DFT results

Crystal  System  Theory  Remark  Result
OH⁻ attack on the Ge-Ge bond of Ge(OH)-Ge in water, at a corner site of a ten-atom Ge cluster capped with H that models a Ge(111) surface  with 3 extra water molecules treated explicitly, 1 mol L⁻¹ etchant, direct pathway involving no adduct  ωB97M-V/SMD//B3LYP-D4  this method missed its lab check; the vibrations don't confirm a saddle  Gibbs energy of the first transition state relative to the separated reactants (Ge-O forms and Ge-Ge breaks, 25 °C) 63.2 kJ/mol
the aqueous cleavage of the Si-Si bond of SiH(SiH3)F-SiH3 (a cluster model of silicon) by NH2O⁻  3 further explicit waters, etchant at 1 mol/L, associative path  LC-ωPBE-D3(BJ)/SMD//B3LYP-D4  this method missed its lab check; no saddle was found, so a constrained structure stands in for it  Gibbs energy of the first transition state relative to the separated reactants (Si-O forms, 25 °C) 29.3 kJ/mol; Gibbs energy of the second transition state relative to the separated reactants (Si-Si breaks, 25 °C) 31.2 kJ/mol
the aqueous cleavage of the Si-C bond of SiF3-C(SiH3)3 (a cluster model of SiC or SiCO) by HF2⁻  3 further explicit waters, etchant at 1 mol/L, associative path  LC-ωPBE-D3(BJ)/SMD//B3LYP-D4  this method missed its lab check; no saddle was found, so a constrained structure stands in for it  Gibbs energy of the first transition state relative to the separated reactants (Si-F forms, 25 °C) 41.3 kJ/mol; Gibbs energy of the third transition state relative to the separated reactants (Si-C breaks, 25 °C) 100.8 kJ/mol
the aqueous cleavage of the Si-O bond of Si(CH2CH2CF3)(OH)2-OSiH3 (a cluster model of a low-k film or a silane's monolayer) by water (helped by H3PO4)  3 further explicit waters, etchant at 1 mol/L, associative path  PBE0-D3(BJ)/SMD//B3LYP-D4  this method missed its lab check; in ωB97M-V/SMD it lies below a neighboring minimum, so is no barrier from that side  Gibbs energy of the first transition state relative to the separated reactants (Si-O forms, 25 °C) 79.3 kJ/mol; Gibbs energy of the second transition state relative to the separated reactants (H transfer, 25 °C) 85.0 kJ/mol
H$_{3}$PO$_{4}$-assisted hydrolysis of the Si–N bond in the silicon nitride cluster model Si(NH$_{2}$)$_{3}$-NH$_{2}$ in aqueous solution  with 3 extra explicit water molecules and 1 M etchant, via an associative route  r2SCAN-D4/SMD//B3LYP-D4  this method missed its lab check  Gibbs energy of the first transition state relative to the separated reactants (Si-O forms, 25 °C) -4.6 kJ/mol; Gibbs energy of the first intermediate relative to the separated reactants (adduct, 25 °C) -24.0 kJ/mol; Gibbs energy of the second intermediate relative to the separated reactants (adduct, 25 °C) -84.0 kJ/mol; Gibbs energy of the third transition state relative to the separated reactants (H transfer, 25 °C) -77.5 kJ/mol
the aqueous oxidation of the Ge-Ge bond of GeH(GeH3)(OH)-GeH3 (a cluster model of germanium) by H2O2 with HF  3 further explicit waters, etchant at 1 mol/L, its parts already together, multistep oxidation  ωB97M-V/SMD//B3LYP-D4  this method missed its lab check; no saddle was found, so a constrained structure stands in for it  Gibbs energy of the first transition state relative to the separated reactants (Ge-O forms and H transfer, 25 °C) 61.4 kJ/mol
Ga–O bond cleavage in Ga(OH)$_{2}$(H$_{2}$O)-OGa(OH)$_{2}$(H$_{2}$O) (Ga$_{2}$O$_{3}$ cluster model) by HO$_{2}$⁻ in aqueous solution with the anion's O–O bond left intact  with 3 extra explicit water molecules and 1 M etchant, route where the new group first attaches to the metal  LC-ωPBE-D3(BJ)/SMD//B3LYP-D4  this method missed its lab check; includes the metal's uptake of water; the metal may hold too few waters; forms with a further bridge, which can be much lower, were left out  Gibbs energy of the first transition state relative to the separated reactants (Ga-O forms and H transfer, 25 °C) -8.9 kJ/mol; Gibbs energy of the intermediate relative to the separated reactants (with the bond whole and a new group other than water on the metal, 25 °C) -47.2 kJ/mol; Gibbs energy of the second transition state relative to the separated reactants (Ga-O breaks, 25 °C) -11.3 kJ/mol
aqueous cleavage of the Si-Si bond of SiH-Si at a corner of a ten-atom cage cut from silicon and capped with H, as on a (111) face (a cluster model of silicon) by F⁻ with NH4⁺  direct reaction with 1 M pre-associated etchant without forming an adduct, 3 extra explicit solvent waters  ωB97M-V/C-PCM//B3LYP-D4  this method missed its lab check; no saddle was found, so a constrained structure stands in for it  Gibbs energy of the first transition state relative to the separated reactants (Si-F forms and Si-Si breaks, 25 °C) 111.7 kJ/mol
the aqueous cleavage of the Si-H bond of Si(OH)3-H by water (helped by H3PO4)  3 further explicit waters, etchant at 1 mol/L, associative path  PBE0-D3(BJ)/SMD//B3LYP-D4  this method missed its lab check; in ωB97M-V/SMD it lies below a neighboring minimum, so is no barrier from that side  Gibbs energy of the first transition state relative to the separated reactants (Si-O forms, 25 °C) 58.7 kJ/mol
Ga–As bond-breaking step in the wet etching of GaAs (modeled by the Ga(OH)$_{2}$(H$_{2}$O)-AsH$_{2}$ cluster) by CH3COOH(aq)  with 3 extra explicit water molecules and 1 M etchant, route where the new group first attaches to the metal  PBE0-D3(BJ)/SMD//B3LYP-D4  this method missed its lab check; in ωB97M-V/SMD it lies below a neighboring minimum, so is no barrier from that side; includes the metal's uptake of water; the metal may hold too few waters  Gibbs energy of the first transition state relative to the separated reactants (Ga-O forms and H transfer, 25 °C) -11.8 kJ/mol
the aqueous cleavage of the Si-O bond of Si(OH)3-OHf(OH)3 (a cluster model of a silicate of Hf) by water (helped by H3PO4)  3 further explicit waters, etchant at 1 mol/L, associative path  ωB97M-V/SMD//B3LYP-D4  this method missed its lab check; in ωB97M-V/SMD it lies below a neighboring minimum, so is no barrier from that side; includes the metal's uptake of water; the metal may hold too few waters; forms with a further bridge, which can be much lower, were left out  Gibbs energy of the first transition state relative to the separated reactants (Si-O forms and 2 H transfers, 25 °C) -1.1 kJ/mol; Gibbs energy of the second transition state relative to the separated reactants (Si-O breaks, 25 °C) -5.9 kJ/mol
the aqueous cleavage of the Ge-Si bond of Ge(SiH3)(OH)F-SiH3 (a cluster model of SiGe) by water  3 further explicit waters, in pure water, associative path  ωB97M-V/C-PCM//B3LYP-D4  this method missed its lab check; in ωB97M-V/SMD it lies below a neighboring minimum, so is no barrier from that side  Gibbs energy of the first transition state relative to the separated reactants (Ge-O forms and 2 H transfers, 25 °C) 65.9 kJ/mol; Gibbs energy of the third transition state relative to the separated reactants (2 H transfers, 25 °C) 158.8 kJ/mol
oxidation of the Si-Si bond in the silicon cluster model SiF$_{3}$-SiH$_{3}$ by H$_{2}$SO$_{5}$ in aqueous solution  3 more explicit waters, c(etchant) = 1 mol/L, etchant preassembled, oxidation in multiple steps  ωB97M-V/SMD//B3LYP-D4  this method missed its lab check; in ωB97M-V/SMD it lies below a neighboring minimum, so is no barrier from that side  Gibbs energy of the first transition state relative to the separated reactants (Si-O forms and H transfer, 25 °C) 58.7 kJ/mol
the aqueous cleavage of the Al-O bond of [Al(OH)3-OSi(OH)3]⁻ (a cluster model of a silicate of Al) by HCl  3 further explicit waters, etchant at 1 mol/L, its parts already together, a path on which the metal first binds the new group  ωB97M-V/SMD//B3LYP-D4  this method missed its lab check; includes the metal's uptake of water; the metal may hold too few waters; forms with a further bridge, which can be much lower, were left out  Gibbs energy of the first transition state relative to the separated reactants (Al-Cl forms and H transfer, 25 °C) 13.7 kJ/mol
acid-mediated hydrolysis of the silicon–bromine bond by aqueous H$_{3}$O⁺ on a halogen-etched silicon surface modeled as a Si(SiH$_{3}$)$_{3}$–Br cluster  1 further explicit water, etchant at 1 mol/L, associative path  PBE0-D3(BJ)/SMD//B3LYP-D4  this method missed its lab check; no saddle was found, so a constrained structure stands in for it; with so few waters the separated reactants lie too high, so the etchant seems too reactive  Gibbs energy of the first transition state relative to the separated reactants (Si-O forms, 25 °C) 87.0 kJ/mol; Gibbs energy of the second transition state relative to the separated reactants (Si-Br breaks, 25 °C) 123.1 kJ/mol
aqueous-phase reaction in which peroxyacetic acid oxidizes the Ge-Ge bond of the germanium model cluster Ge(GeH$_{3}$)(OH)$_{2}$-GeH$_{3}$  stepwise oxidation mechanism, 3 additional explicit waters, etchant concentration 1 mol/L  r2SCAN-D4/SMD//B3LYP-D4  this method missed its lab check  Gibbs energy of the first transition state relative to the separated reactants (Ge-O forms and H transfer, 25 °C) 64.7 kJ/mol; Gibbs energy of the intermediate relative to the separated reactants (adduct, 25 °C) 26.6 kJ/mol; Gibbs energy of the second transition state relative to the separated reactants (2 Ge-O bonds form, Ge-Ge breaks and O-O breaks, 25 °C) 50.7 kJ/mol
water-mediated cleavage of the Si-O bond of Si(CH$_{2}$CH$_{2}$CF$_{3}$)(OH)$_{2}$-OSiH$_{3}$ in the aqueous phase (cluster stand-in for a low-k film or silane monolayer)  neat H₂O, associative path, 3 added explicit H₂O  r2SCAN-D4/SMD//B3LYP-D4  this method missed its lab check; in ωB97M-V/SMD it lies below a neighboring minimum, so is no barrier from that side  Gibbs energy of the first transition state relative to the separated reactants (Si-O forms and 2 H transfers, 25 °C) 83.4 kJ/mol; Gibbs energy of the second transition state relative to the separated reactants (Si-O breaks and H transfer, 25 °C) 84.4 kJ/mol
aqueous cleavage of the Ge-Ge bond of Ge(OGeH3)2(GeH3)-GeH3 (a cluster model of germanium under its native oxide) by water  neat H₂O, associative path, 3 added explicit H₂O  ωB97M-V/C-PCM//B3LYP-D4  this method missed its lab check; in ωB97M-V/SMD it lies below a neighboring minimum, so is no barrier from that side  Gibbs energy of the first transition state relative to the separated reactants (Ge-O forms and 2 H transfers, 25 °C) 102.3 kJ/mol; Gibbs energy of the third transition state relative to the separated reactants (H transfer, 25 °C) 123.5 kJ/mol
OH⁻-mediated aqueous cleavage, with N(CH$_{3}$)$_{4}$⁺, of the Si-Si bond of SiF$_{2}$-Si on a cage edge, in a ten-atom silicon cluster model capped with H mimicking a (100) face  3 additional explicit water molecules, 1 M preassociated etchant, associative pathway  ωB97M-V/C-PCM//B3LYP-D4  this method missed its lab check; no saddle was found, so a constrained structure stands in for it  Gibbs energy of the first transition state relative to the separated reactants (Si-O forms and H transfer, 25 °C) 33.1 kJ/mol
aq. Cl$_{2}$ oxidation of Ga(OH)$_{2}$(H$_{2}$O)-AsH$_{2}$ (Ga-As bond, GaAs cluster model)  stepwise oxidation mechanism, 3 additional explicit waters, etchant concentration 1 mol/L  LC-ωPBE-D3(BJ)/SMD//B3LYP-D4  this method missed its lab check; no saddle was found, so a constrained structure stands in for it; in ωB97M-V/SMD it lies below a neighboring minimum, so is no barrier from that side; includes the metal's uptake of water; the metal may hold too few waters  Gibbs energy of the first transition state relative to the separated reactants (As-Cl forms and Cl-Cl breaks, 25 °C) -0.1 kJ/mol
aqueous-phase scission of the gallium–nitrogen bond in Ga(OH)$_{2}$(H$_{2}$O)-NHGa(OH)$_{2}$(H$_{2}$O) (a molecular model for GaN) by H$_{2}$SO$_{4}$  3 extra explicit H2O, [preassociated etchant] = 1 M, via initial coordination of the entering group to the metal  PBE0-D3(BJ)/SMD//B3LYP-D4  this method missed its lab check; includes the metal's uptake of water; the metal may hold too few waters; forms with a further bridge, which can be much lower, were left out  Gibbs energy of the first transition state relative to the separated reactants (Ga-O forms, 25 °C) -26.5 kJ/mol; Gibbs energy of the product complex relative to the separated reactants (25 °C) -79.9 kJ/mol
the aqueous cleavage of the Si-O bond of Si(CH3)2(OH)-OSi(OH)3 (a cluster model of a low-k organosilicate) by water (helped by NH3)  3 further explicit waters, etchant at 1 mol/L, associative path  PBE0-D3(BJ)/SMD//B3LYP-D4  this method missed its lab check; in ωB97M-V/SMD it lies below a neighboring minimum, so is no barrier from that side  Gibbs energy of the first transition state relative to the separated reactants (Si-O forms and H transfer, 25 °C) 62.6 kJ/mol
aqueous oxidation of the Si-C bond in Si(OH)F$_{2}$-CH$_{2}$SiH$_{3}$, a cluster model of SiC or SiCO, by H$_{2}$O$_{2}$  stepwise oxidation mechanism, 3 additional explicit waters, etchant concentration 1 mol/L  PBE0-D3(BJ)/SMD//B3LYP-D4  this method missed its lab check; in ωB97M-V/SMD it lies below a neighboring minimum, so is no barrier from that side  Gibbs energy of the first transition state relative to the separated reactants (Si-O forms and H transfer, 25 °C) 52.4 kJ/mol
aqueous cleavage of the Ge-Ge bond of GeH3-GeH3 (a cluster model of germanium) by F⁻ with NH4⁺  direct reaction with 1 M pre-associated etchant without forming an adduct, 3 extra explicit solvent waters  LC-ωPBE-D3(BJ)/SMD//B3LYP-D4  this method missed its lab check; no saddle was found, so a constrained structure stands in for it  Gibbs energy of the first transition state relative to the separated reactants (Ge-F forms and Ge-Ge breaks, 25 °C) 156.9 kJ/mol; Gibbs energy of the second transition state relative to the separated reactants (Ge-O forms, 25 °C) 156.6 kJ/mol